Calculated properties

Crystal  Space group  Case  Method  Remark  Result
H-terminated Si(100)-(2×1) (one H per dimer atom)  -  one impact of a neutral 5 eV H atom, perpendicular incidence, target point 0.1 Å from the highest Si, line 0.58 Å from H lying 1.4 Å above the top and 0.10 Å from Si lying at the top, substrate at 0 K, snapshot at the projectile's force maximum  RPBE on r²SCAN geometries  not checked against measurements; one trajectory, not a mean  potential energy (relative to the slab at rest and the projectile far away) 2.71 eV
the gas-phase ion-pair formation e⁻ + BMe2(acac) → BMe(acac)⁺ + CH3⁻ + e⁻  -  acac: acetylacetonato  ωB97M-V//ωB97X-D3(BJ)  not checked against measurements  thermochemical threshold energy at 0 K 8.01 eV
•Si≡C3 defect near the SiO<sub>2</sub>/4H-SiC(1-100) interface  -  0.2 Å into the 4H-SiC from interface 1, total charge 0, reaction: Si• + H2O → Si-OH + H  r2SCAN  one path at one site in one model; the products have a lower arrangement; not checked against measurements  reverse barrier 0.64 eV; reaction energy (final less initial state) 0.43 eV
a-In–Ga–Zn–O with cation ratio In:Ga:Zn = 5:1:3  -  In atom (bonded to 6 O; 3.32 Å from the defect) at an O vacancy holding one H (charge +1; as H on metal; the missing O was bonded to 2 In and 2 Zn; nearest metals Zn at 1.8 Å, In at 2.2 Å, In at 2.2 Å, Zn at 2.9 Å and Zn at 3.5 Å)  r2SCAN  such values missed their lab check, which had only other elements; a learned potential made the glass  quadrupole coupling C_Q of ¹¹⁵In -247 MHz; field-gradient asymmetry η 0.61
SiO<sub>2</sub>(101) (α-cristobalite, single SiOH: 4.9 nm⁻²)  -  intact adsorbed HfCp2Me2, coverage 0.61 × 10¹⁴ cm⁻²  r²SCAN on r²SCAN+rVV10 geometries  -  shift of the vacuum level by the adsorbate (relative to the adsorbate-free surface) -0.04 eV
α-AlF<sub>3</sub>(01-12) at its sixfold-coordinated site  -  reaction Al* + F* + SiCl4(g) → AlCl* + SiFCl3(g) at a top Al atom (originally bonded to 6 F), A = 1.92 nm² per surface cell  r²SCAN+rVV10  not checked against measurements  reaction energy of the ligand's uptake -0.19 eV
RuAl  Pm-3m, No. 221  vacancy-assisted chromium migration, substitutional on the Al site, paired with V_Al  optB86b-vdW on r²SCAN geometries  -  magnetic moment of Cr (at the transition state) 0 μB
CdI2-type HfS<sub>2</sub>  -  boron atom occupying a sulfur lattice site, μ<sub>i</sub> = μ<sub>i</sub>(pure element) for every species  r²SCAN+rVV10 with HSE06 band edges  not checked against measurements  formation energy with Fermi level in mid gap 5.01 eV; most stable charge with Fermi level in mid gap 3 e
CH<sub>3</sub>C(CH<sub>2</sub>)CH<sub>2</sub>/NiAl(100) (Al-terminated)  -  -  rev-vdW-DF2  this method missed its lab check  formation energy (against CH4(g) and H2(g)) 1.84 eV
(Ca, Zr) co-substituted perovskite SrTiO<sub>3</sub> (4 Ca on Sr sites and 4 Zr on Ti sites per 8 formula units)  -  one quasi-random atomic arrangement, lattice vectors frozen at their stress-free values, symmetry P1, pseudo-cubic axes a, b, c from shortest to longest, one domain at 0 K  LDA  the same calculation in r2SCAN+rVV10 missed its lab check; the perovskite cell's tilts and polarity may come from its cation order; the cell is polar, so this may be a frozen ferroelectric's response; omits the quantum motion that keeps real SrTiO3 non-polar  lowest principal static permittivity 48.2; middle principal static permittivity 49.2; highest principal static permittivity 105
Ni3Al  Pm-3m  interstitial P, under 1 bar each of PH3 and H2, if no compound forms  r²SCAN+rVV10 on rescaled r²SCAN geometries  not checked against measurements; run without spin, though r2SCAN would give the crystal moments  log10 of the solubility in P atoms per host atom (100 °C) -4.0; log10 of the solubility in P atoms per host atom (400 °C) -2.3
substoichiometric polar Pca2_1 ZrO<sub>2</sub> with uncompensated oxygen vacancies occupying 3.12% of the O sublattice  -  (111) film, -2% biaxial strain, Zr<sub>32</sub>O<sub>62</sub> supercell, uniform switching with polar and spacer layers exchanging roles  LDA  not checked against measurements  switching barrier 36.3 meV per formula unit; energy of the reversed state relative to the start, with the dopants left in place 11.3 meV per formula unit; spontaneous polarization (half the charge switched along c) 62.6 μC/cm²
Ti_Al at the Σ3 (112)[1-10] STGB in L1₂ Al<sub>3</sub>Sc  -  boundary loaded with 0.61 solute atoms per nm²  r2SCAN  not checked against measurements  segregation energy from the same sort of site in bulk Al3Sc (negative if bound) (most stable site) -1.25 eV
cubic Y2O3  Ia-3  Ge on Y's site next to interstitial H, charge 0, C1 symmetry, local vibrational mode: the 3rd highest of 3, a bend or wag of H across its bond to O  HSE06 at r²SCAN's lattice  -  harmonic wavenumber 763 cm-1
a-In–Ga–Zn–O with cation ratio In:Ga:Zn = 2:3:1  -  O atom (bonded to 2 Ga and 1 Zn; 2.83 Å from the defect) at an O vacancy holding one H (charge +1; as H on metal; the missing O was bonded to 1 In and 2 Ga; nearest metals Ga at 1.8 Å, In at 1.9 Å, Ga at 2.8 Å, Ga at 3.3 Å and Ga at 3.4 Å)  LAK on r²SCAN geometries  such values missed their lab check; a learned potential made the glass  quadrupole coupling C_Q of ¹⁷O 4.65 MHz
AlSb  F-43m, No. 216  cleavage on the (110) plane, cleavage across an interplanar gap of 2.18 Å, exposing Al and Sb atoms on each side  r2SCAN  -  traction (at a rigid opening of 0.15 Å) 5.89 GPa; traction (at a rigid opening of 0.3 Å) 9.68 GPa; traction (at a rigid opening of 0.45 Å) 11.9 GPa; traction (at a rigid opening of 0.6 Å) 12.8 GPa; traction (at a rigid opening of 0.7 Å) 13.0 GPa; traction (at a rigid opening of 0.8 Å) 12.9 GPa
amorphous form of Ga<sub>2</sub>O<sub>3</sub>  -  O atom (bonded to 3 Ga; 3.90 Å from the defect) at an O vacancy holding one H (charge -1; as H on metal; the missing O was bonded to 3 Ga; nearest metals Ga at 1.6 Å, Ga at 1.9 Å, Ga at 2.1 Å, Ga at 3.2 Å and Ga at 3.4 Å)  LAK on r²SCAN geometries  such values missed their lab check; a learned potential made the glass; metals trap two of the electrons  quadrupole coupling C_Q of ¹⁷O 6.03 MHz
β-SiC  -  complex of carbon on the silicon site and carbon on the silicon site, most stable geometry for each charge state  DD-r²SCAN  not checked against measurements  transition level above valence band (+2/+1) 0.20 eV; pressure coefficient of the transition level's height above the valence band (+2/+1) -5 meV/GPa; pressure coefficient of the transition level's depth below the conduction band (+2/+1) 3 meV/GPa
amorphous La<sub>2</sub>Si<sub>2</sub>O<sub>7</sub> network  -  reaction La-O + HBr → La-Br + H-O of one molecule with one La-O bond, for one 2.4 Å bond chosen for a low-energy transition state, attacked La bonded to 9 O, leaving O bonded to 1 Si and 2 La at 103° and 134° to that bond  PBE0-D3(BJ) on r²SCAN+rVV10 geometries  a learned potential made the glass; the molecule falls apart with no barrier; the attacked bond doesn't fully break  calculated gap of the cell at Γ (in the product) 6.69 eV
Ge dangling bond with O_3 back-bonding and an added H, near the GeO<sub>2</sub>-on-Ge(111) interface  -  a-GeO<sub>2</sub> side of interface 2, d = 5.9 Å  HSE06  one site in one model; a lower structure may be missing; not checked against measurements  binding energy (positive if bound) relative to a free H atom (charge 0 before and after) 3.62 eV; binding energy (positive if bound) relative to a free H atom (Fermi level at the CBM of Ge) 3.45 eV
NiSi  Pnma, No. 62  vacancy-assisted bismuth migration, replacing silicon, paired with a silicon vacancy, b the shortest and c the longest axis  PBEsol on r²SCAN geometries  not checked against measurements; activation energies built on it missed their lab check  migration barrier (along [010]) 1.58 eV; upper bound on the migration barrier (in all three dimensions) 2.05 eV; top of the highest hop in which the guest moves (above the lowest guest-vacancy pair) 0.54 eV
CoH(PF<sub>3</sub>)<sub>4</sub>(ad) → Co(PF<sub>3</sub>)<sub>4</sub>(ad) + H(ad) on Co/Si-terminated CoSi(100) precovered with 20.5 × 10¹⁴ Co atoms/cm²  -  lateral cell area: 1.56 nm²  rev-vdW-DF2  this method missed its lab check on clean surfaces' barriers  energy of the transition state relative to the gas-phase reactant -0.54 eV
HfZrO4  Pc  Ga on Hf's site next to Y on Zr's site, polar orthorhombic phase, Hf and Zr in alternate (001) planes, charge -1, spin 1/2, about C1 symmetry, nucleus: O with 1 Ga at 2.00 Å, 1 Hf at 2.29 Å and 1 Y at 2.42 Å, with the most spin  r²SCAN on HSE06 geometries  this charge is never the stable one  quadrupole coupling eQVzz/h of ¹⁷O -11.3 MHz; net spin on the atom (in its Voronoi cell) 0.721 electrons
amorphous indium zinc oxide with an atomic In:Zn ratio of 1:2  -  O atom (neighbours Zn at 2.04 Å (which has 4 O), In at 2.06 Å (4 O), In at 2.13 Å (4 O); 1.87 Å from the defect) at an O vacancy (charge +2; the missing O was bonded to 4 In; nearest metals In at 2.1 Å, In at 2.2 Å, In at 2.4 Å, In at 2.8 Å and Zn at 3.0 Å), spectrum broadened by 1 eV, photon energies calibrated using the experimental ZnO peak  r²SCAN with half a core hole  not checked against measurements; a learned potential made the glass; includes a lasting rearrangement of the glass  peak cross-section of the O K-edge absorption (1st of 2 peaks) 1.09 Mb; peak cross-section of the O K-edge absorption (2nd of 2 peaks) 1.01 Mb
amorphous In-Ga oxide (In:Ga = 1:5)  -  Ga atom (bonded to 4 O; 3.14 Å from the defect) at an O vacancy (charge +2; the missing O was bonded to 4 Ga; nearest metals Ga at 2.2 Å, Ga at 2.3 Å, Ga at 3.1 Å, Ga at 3.1 Å and Ga at 3.1 Å)  LAK on r²SCAN geometries  such values missed their lab check; a learned potential made the glass; includes a lasting rearrangement of the glass  quadrupole coupling C_Q of ⁷¹Ga 31.3 MHz
otherwise clean GaP(110) surface  -  reaction AsH2* → AsH* + H* (decomposition of an adsorbed fragment; the group's H moves to a surface P atom that is three or more bonds from its site, and its As atom bonds to a surface P atom that is three or more bonds from its site) at two bonded surface atoms (Ga-AsH2 and P-H), lateral cell size 1.25 nm²  rev-vdW-DF2//r²SCAN+rVV10  not checked against measurements  reaction energy 1.25 eV
the aqueous cleavage of the Si-Si bond of Si(SiH3)2F-SiH3 (a cluster model of silicon) by F⁻ with NH4⁺  -  3 further explicit waters, etchant at 1 mol/L, its parts already together, associative path  PBE0-D3(BJ)/SMD//B3LYP-D4  this method missed its lab check; B3LYP-D4 and ωB97M-V disagree, so the saddle may be misplaced  Gibbs energy barrier at 25 °C (largest rise from the reactants or any minimum reached first) 88.4 kJ/mol; log10 of the Eyring rate per bond in s⁻¹ (25 °C, 1 mol/L of preassociated etchant) -2.7
sapphire (Al<sub>2</sub>O<sub>3</sub>)  -  complex of a magnesium atom occupying an aluminum lattice site and a magnesium atom occupying an aluminum lattice site, charge +1, spin 3/2, about C1 symmetry, nucleus: O with 3 Al at 1.86 to 2.19 Å and 1 Mg at 1.97 Å, 2.95 Å from the atom with the most spin  r²SCAN on HSE06 geometries  the ground state is unsure  quadrupole coupling eQVzz/h of ¹⁷O -9.23 MHz; net spin on the atom (in its Voronoi cell) 0.536 electrons
ZnF<sub>2</sub>(101) slab  -  reaction Zn(acac)2* → Zn vacancy + Zn(acac)2(g) at a top Zn atom (originally bonded to 5 F), A = 1.32 nm² per surface cell  RPBE//r²SCAN+rVV10  not checked against measurements; a state may be metastable  desorption energy of the etch product 0.18 eV
a single Ni adatom on Pt(111)  -  -  transition-state theory on PBEsol with r²SCAN+rVV10's prefactor  the same calculation in r2SCAN+rVV10 missed its lab check on barriers  rate per path of hopping in the easiest direction (25 °C) 1.7e+08 s⁻¹; rate per path of hopping in the easiest direction (100 °C) 1.2e+09 s⁻¹; rate per path of hopping in the easiest direction (250 °C) 1.2e+10 s⁻¹; rate per path of hopping in the easiest direction (400 °C) 4e+10 s⁻¹
wurtzite AlN  P63mc  Ca on Al's site next to Hf on Al's site, charge +1, spin 1/2, about C1 symmetry, nucleus: N with 3 Al at 1.90 to 1.94 Å and 1 Ca at 2.19 Å, with the most spin  r²SCAN on HSE06 geometries  in a test radical the isotropic part was over 25% off the all-electron value  isotropic ¹⁴N hyperfine coupling a 42.7 MHz; axial ¹⁴N hyperfine coupling b (A∥ = a + 2b) 33.4 MHz
gaseous SbMe2(tBu)  -  name: (tert-butyl)dimethylantimony  ωB97X-D3(BJ)  -  zero-point energy 5.307 eV